Formula, Space group, Case, Theory, Remark, Result
(CH3)2NH adsorbed on a bare TiC(100) slab, -, "molecular adsorption, coverage 0.82 nm⁻²", r2SCAN+rVV10, -, shortest bond from adsorbate N to surface Ti 2.35 Å; largest change in C-N bond length on adsorption 0.016 Å
the aqueous cleavage of the Si-N bond of Si(OSi(OH)3)(OH)2-NHSiH3 (a cluster model of nitride with silica on it) by HO2⁻ (keeping its O-O bond), -, "3 further explicit waters, etchant at 1 mol/L, associative path", r2SCAN-D4/SMD//B3LYP-D4, this method missed its lab check, Gibbs energy of the product complex relative to the separated reactants (25 °C) -47.0 kJ/mol
pseudomorphic Si0.5Ge0.5 on Si(001), -, Ge atom (bonded to 3 Si at 2.41 to 2.65 Å and 1 Ge at 2.45 Å; 2.1 Å from the defect's centre; 0.9 Å into the Si0.5Ge0.5 from the interface) at a Ge vacancy (charge -2; 2.1 Å into the Si0.5Ge0.5 from the interface) in a stack, r2SCAN ΔSCF on HSE06 geometries, atoms' shifts narrowly missed their lab check; one small model of the interface, core-level Ge 2p binding-energy shift (relative to the same atom without the defect) -0.86 eV
"θ-TaN(0001), with a full layer of NH in the places of the next N", -, "Ta atom (in Cl3H2NTa; bonded to N and 3 Cl, and to N of the surface) of the adsorbed product of the step N-TaCl4* + NH2 → N-TaCl3(NH2)* + Cl (earlier: TaCl5 binds at N-H and loses Cl as HCl), coverage 1.12 per nm²", PBEsol ΔSCF on r2SCAN+rVV10 geometries, "not checked against measurements; an idealized termination; the slab is probably too thin, so it may be 0.4 eV off; the product may have lower forms; less sure for a transition metal in a compound", "core-level Ta 4f7/2 binding-energy shift (relative to Ta bonded to 5 Cl in gaseous TaCl5, after adding the adsorbate-free surface's work function) -6.09 eV"
Si dangling bond with two Si and one O back-bonds near the SiO2/Si(001) interface (model 3), -, "0.7 Å into the Si from interface 2, total charge 0, reaction: Si-H + HF → Si-F + H2", HISS, one path at one site in one model; an end point may not be fully relaxed; not checked against measurements, energy of the initial state relative to the neutral passivated site alone and HF in the gas 0.21 eV; energy of the transition state relative to the neutral passivated site alone and HF in the gas 1.65 eV; reaction energy from separated reactants to separated products -0.92 eV
m-HfO2, -, "titanium-vacancy pair (Ti_Hf–V_O), 3-fold Hf-coordinated O site, mean distance 2.08 Å, total magnetic moment 1 μB for q = +1 and 2 μB for q = 0", r2SCAN meta-GGA, "the spin is unsure; from an extrapolated curve; such barriers missed their lab check, and real ones can be far lower", classical capture barrier from the configuration-coordinate curves (electron capture at charge +1) 0.03 eV
first transition state in the aqueous cleavage of the Si-H bond of Si(OSiH3)(SiH3)2-H (a cluster model of silicon's native oxide) by OH⁻ with N(CH3)4⁺, -, "3 further explicit waters, etchant at 1 mol/L, its parts already together, associative path; at this point: Si-O forms and H transfer", B3LYP-D4/C-PCM, -, Si-H distance (bond to the leaving group) 1.477 Å; magnitude of the imaginary frequency 458 cm-1; Si-O distance (forming bond) 2.545 Å; angle between the forming bond and the bond to the leaving group 73 degrees
wurtzite ZnO, P63mc, "C on O's site, net spin 0 μB at charge +4 and 1 μB at charge +3", HSE06 hybrid DFT, the same atoms are lower as another defect; one charge is never the lowest (negative U); an unsure charge correction, mass-weighted displacement ΔQ between the charge states (+4/+3) 6.43 amu^½ Å; largest displacement of an atom between the charge states (+4/+3) 0.40 Å
ZnTe, -, "antimony atom occupying a zinc lattice site, net magnetization 0 μB (q = +1), 1 μB (q = 0)", r2SCAN meta-GGA, such values missed their lab check, "relaxation energy (charge +1, from the geometry of charge 0) 0.62 eV; relaxation energy (charge 0, from the geometry of charge +1) 0.72 eV"
gaseous P(O)H, -, name: hydridooxophosphorus, binary-encounter-Bethe (BEB) theory on G0W0 levels//ωB97X-D3(BJ), this method missed its lab check, peak total electron-impact ionization cross section 5.18 Å²
IrSi, No. 62, "free-standing [001] NW (diameter 0.86 nm), longitudinal transport at 300 K, one 26-atom Ir13Si13 unit per period", PBEsol + non-self-consistent spin-orbit coupling on rescaled r2SCAN geometries, not checked against measurements, ballistic conductance 2.31 G₀; ballistic conductance per cross-sectional area 0.307 ×10¹⁵ S/m²; ratio to the bulk's ballistic conductance per area 0.982; ratio to the bulk's conductivity (at the same constant relaxation time) 0.586
C54 TiSi2(001)/TiN(111) (Ti-terminated) coincidence interface with P at a substitutional Si site, -, "Si site at 1.2 Å from the interface plane, coverage one atom per 1.38 nm², 7:19 matching of surface cells, rotation 4.2°, TiN strain -3.1% and -3.6%, lattice setting a ≤ b ≤ c", r2SCAN meta-GGA, "not checked against measurements; an idealized interface, with no sites tried inside the TiN; may not be fully relaxed; the host has moments that may be an artifact; the interface was relaxed in a higher electronic state", segregation energy from a substitutional site in bulk TiSi2 (negative if bound) -0.05 eV
Si(111):H (1 H per top Si) + 5.2 HF/nm², -, "recoil ejection of SiF3 from the surface, kick along the outward normal to the group SiF3 as a whole, which has 1 Si-Si bond to the surface and whose Si lies 1.13 Å below the highest atom, 1.15 nm² cell at 0 K, one trajectory after a recoil of 6.271 eV, the departing fragment being the kicked atoms with any ligands that hung on them, less any that have broken away", r2SCAN molecular dynamics, -, force pulling the departing fragment back (at 14.8 fs) 1.35 eV/Å; force pulling the departing fragment back (at 28.3 fs) 1.84 eV/Å; force pulling the departing fragment back (at 43.3 fs) 2.05 eV/Å; force pulling the departing fragment back (at 61.3 fs) 2.16 eV/Å; force pulling the departing fragment back (at 82.3 fs) 2.20 eV/Å; force pulling the departing fragment back (at 109.3 fs) 1.62 eV/Å
aqueous-phase ligand substitution [Ge(H2O)4]²⁺ + C3H2O4²⁻ → [Ge(C3H2O4)(H2O)] + 3 H2O, -, "ligand, in any protonation state: malonate", PBE0-D3(BJ)/SMD//B3LYP-D4 with 12 explicit outer waters, the same calculation in ωB97M-V/SMD missed its lab check; the method's mean absolute error on like measurements is 3.3 log units, log10 of the binding constant at 25 °C 11.4
rhombohedral AlLaO3, No. 167, "diffusion of oxygen-site chlorine via oxygen vacancies, path: the lowest for long-range travel, charge +3", HSE06 hybrid DFT, the pair may not be bound; an unconfirmed saddle; not checked against measurements, migration barrier 1.04 eV
amorphous oxide of In and Ga in the atomic ratio 1:1, -, "O atom (bonded to 1 In and 2 Ga; 3.69 Å from the defect) at interstitial H (charge -1; as a hydroxyl; nearest metals Ga at 2.3 Å, Ga at 2.5 Å, In at 2.5 Å, In at 3.2 Å and In at 3.2 Å)", r2SCAN meta-GGA, "such values missed their lab check; a learned potential made the glass; metals trap two of the electrons, and in HSE06 such forms are almost never as stable as charge +1; includes a lasting rearrangement of the glass", quadrupole coupling C_Q of ¹⁷O 4.49 MHz; field-gradient asymmetry η 0.60
bond cleavage in IrCl(CO)3* yielding Ir(CO)3* and Cl* on the Al/Ir-terminated (110) facet of IrAl decorated with Ir adatoms at 15.6 nm⁻², -, 1.02 nm² of surface per periodic cell, r2SCAN+rVV10//rev-vdW-DF2, the same calculation in rev-vdW-DF2 missed its lab check on clean surfaces' barriers; it may split as it lands, activation barrier from the adsorbed reactant 0.16 eV
GaInZnO4, No. 160, "scandium atom occupying an indium lattice site, ordered host, 1×10²⁰ defects per cm³ in charge state 0", PBEsol (partly with r2SCAN force constants) + T-matrix and Boltzmann transport, "the same calculation in r2SCAN missed its lab check; the real, disordered material conducts heat much less well", mean phonon-defect scattering rate from the force-constant change alone (0.5 THz) 0.00025 ns⁻¹; mean phonon-defect scattering rate from the force-constant change alone (1 THz) 0.0047 ns⁻¹; mean phonon-defect scattering rate from the force-constant change alone (1.5 THz) 0.037 ns⁻¹; mean phonon-defect scattering rate from the force-constant change alone (2 THz) 8.7 ns⁻¹; mean phonon-defect scattering rate from the force-constant change alone (3 THz) 7.7 ns⁻¹
entrance-channel complex of the gas-phase W(CH3)6 + O → W(CH2)(CH3)5 + OH abstraction, -, spin multiplicity 3, ωB97X-D3(BJ), -, entropy at 298 K and 1 bar relative to the separated reactants -95.1 J/(mol K); total Hirshfeld charge on the first reactant's atoms -0.01 e; net spin population on the first reactant's atoms 0.04
zinc-blende GeSi, No. 216, vanadium atom occupying a silicon lattice site, r2SCAN meta-GGA, this charge state isn't settled, Bader charge of the V atom (defect charge 0) 1.02 e
reaction Rh(hfac)(CO)2* → Rh(CO)2* + hfac* on Rh(111) precovered with 7.6 O per nm², -, "1.57 nm² cell, hfac: hexafluoroacetylacetonate", harmonic transition-state theory on r2SCAN+rVV10//rev-vdW-DF2, "the same calculation in rev-vdW-DF2 missed its lab check on clean surfaces' barriers; the layer rearranges into a higher form than its reference, and a lower one may exist; the layer has a lower arrangement that the search missed; the barrier may be too high, as the path starts above the reactants' lowest state; the search may have missed a lower arrangement of the layer; the slab's lower magnetic state isn't used; may be too fast, as any rise to the separated fragments isn't counted", log10 of the forward rate constant in s⁻¹ (200 °C) -13.3; log10 of the forward rate constant in s⁻¹ (300 °C) -8.7; log10 of the forward rate constant in s⁻¹ (400 °C) -5.4
amorphous oxide of Ga and Zn in the atomic ratio 1:2, -, "O atom (bonded to 4 Zn; 2.80 Å from the defect) at an O vacancy holding one H (charge +1; as H on metal; the missing O was bonded to 1 Ga and 3 Zn; nearest metals Ga at 1.9 Å, Zn at 2.0 Å, Zn at 2.5 Å, Zn at 2.6 Å and Zn at 3.5 Å)", r2SCAN meta-GGA, "not checked against measurements; a learned potential made the glass; without the cell's charged background, about 0.2 eV higher per unit of positive charge; with the core hole its sign may differ", initial-state O 1s binding-energy shift (relative to its element's mean in the defect-free film) 0.01 eV; initial-state O 1s binding-energy shift (relative to the same atom without the defect) 0.07 eV
a Si vacancy near the interface of SiO2 on 4H-SiC(11-20), -, "0.7 Å into the 4H-SiC from interface 1, at a site bonded to 3 C + 1 O", HSE06 hybrid DFT, one site in one model; a metastable level; this method missed its lab check, transition level above valence band of 4H-SiC (-2/-3) 3.05 eV; transition level below conduction band of 4H-SiC (-2/-3) 0.09 eV; transition level above valence band of amorphous SiO2 (-2/-3) 5.45 eV; transition level below conduction band of amorphous SiO2 (-2/-3) 2.02 eV
amorphous In-Ga-Zn oxide (In:Ga:Zn = 2:1:3), -, "Zn atom (bonded to 3 O; 3.88 Å from the defect) at interstitial H (charge -1; as H on metal; nearest metals Ga at 1.6 Å, Zn at 1.9 Å, Zn at 3.1 Å, In at 3.2 Å and In at 3.3 Å)", LAK on r2SCAN geometries, such values missed their lab check; a learned potential made the glass; usually not the lowest form at this charge; includes a lasting rearrangement of the glass, quadrupole coupling C_Q of ⁶⁷Zn 51.8 MHz
low-cristobalite SiO2(101) carrying 4.9 single (Q³) SiOH groups per 100 Å², -, "reaction O-H* + SiMe2(OMe)2 → O-SiMe2(OMe)* + MeOH (first ligand exchange), calculated in a cell of 1.63 square nanometers", r2SCAN+rVV10, this method missed its lab check on barriers; a higher saddle may lie on the way, activation barrier (from the adsorbed state) 1.20 eV; transition-state energy (relative to the separated reactants) 0.22 eV; reverse barrier (from the adsorbed products) 1.38 eV
GeO2/Ge(111) interface with a nearby oxygen vacancy, -, "3.6 Å from interface 1 in a-GeO2, coordinated by 2 Ge", HISS, one site in one model; the same calculation in HSE06 missed its lab check, effective correlation energy U (charge -1) -0.41 eV
gas-phase dissociation Ge(MeCp)2 → Ge(MeCp) + MeCp, -, -, r2SCAN-D4//ωB97X-D3(BJ), not checked against measurements, bond dissociation energy at 0 K 2.53 eV
gaseous NbCl4, -, name: niobium tetrachloride, G0W0@ωB97X-D3(BJ)//ωB97X-D3(BJ), not checked against measurements, "binding energy of occupied level 1 (counted from the highest, with levels of like energy grouped) 8.2 eV; binding energy of occupied level 2 (counted from the highest, with levels of like energy grouped) 12.1 eV; binding energy of occupied level 3 (counted from the highest, with levels of like energy grouped) 12.8 eV; binding energy of occupied level 4 (counted from the highest, with levels of like energy grouped) 13.0 eV; binding energy of occupied level 5 (counted from the highest, with levels of like energy grouped) 13.5 eV; binding energy of occupied level 6 (counted from the highest, with levels of like energy grouped) 13.7 eV"
the reaction HCOOH* → CHOH* + O* on Ir(111) precovered with 1.9 (Cp) per nm², -, 1.61 nm² cell, r2SCAN+rVV10//rev-vdW-DF2, the same calculation in rev-vdW-DF2 missed its lab check on clean surfaces' barriers; the layer has a lower arrangement that the search missed; any barrier to entering the layer is left out, energy of the transition state relative to the gas-phase reactant -0.03 eV
N on O's site with added H near the interface of amorphous SiO2 on β-Ga2O3(-201), -, site 3.1 Å deep in the β-Ga2O3 layer from interface 1, HSE06 hybrid DFT, one site in one model; the passivant doesn't stay bonded at the defect; this method missed its lab check, isotropic N-14 hyperfine coupling of the atom with the most spin (charge state +1) 32.0 MHz
amorphous indium gallium zinc oxide with an atomic ratio of In:Ga:Zn = 2:3:1, -, "Ga atom (bonded to 5 O; to 4 O without the defect; 2.60 Å from the defect) at interstitial H (charge +1; as a hydroxyl; nearest metals Ga at 2.6 Å, Ga at 2.6 Å, In at 2.7 Å, Zn at 2.8 Å and Ga at 2.8 Å)", HSE06 on r2SCAN geometries, such values missed their lab check; a learned potential made the glass; includes a lasting rearrangement of the glass, quadrupole coupling C_Q of ⁷¹Ga 34.6 MHz
"antipolar orthorhombic (Pbca) Hf0.5Zr0.5O2 doped with 6.25 cat.% Mg, charge-compensated by oxygen vacancies on 3.12% of the O sites", -, "in-plane cell vectors of the polar phase's (111) plane scaled by +2% biaxial strain, own orientation of lowest energy, one special quasi-random Hf15Zr15Mg2O62 cell", r2SCAN+rVV10, not checked against measurements, shortest edge of the pseudocubic cell 5.053 Å; middle edge of the pseudocubic cell 5.129 Å; longest edge of the pseudocubic cell 5.250 Å